| Formula | Symmetry | System | Functional | Remark | Hf-177 isotropic HFCC [MHz] | Dipolar ¹⁷⁷Hf hyperfine coupling constant T (A∥ = a_iso + 2T) [MHz] |
|---|---|---|---|---|---|---|
| monoclinic HfO2 | P21/c | Ta on Hf's site next to Zr on Hf's site, charge 0, spin 1/2, about C1 symmetry, nucleus: Hf with 7 O at 2.05 to 2.25 Å, 4.04 Å from the atom with the most spin | DD-PBE0 on HSE06 geometries | hardly checked against measurements for such a metal; the isotropic part lacks core polarization | 6.51 | 0.56 |
| HfZrO4 | Pc | Al on Hf's site next to Ga on Hf's site, polar orthorhombic phase, Hf and Zr in alternate (001) planes, charge -1, spin 1/2, about C1 symmetry, nucleus: Hf with 7 O at 2.05 to 2.30 Å, 3.59 Å from the atom with the most spin | DD-PBE0 on HSE06 geometries | this charge is never the stable one; the isotropic part lacks core polarization | -7.40 | 0.52 |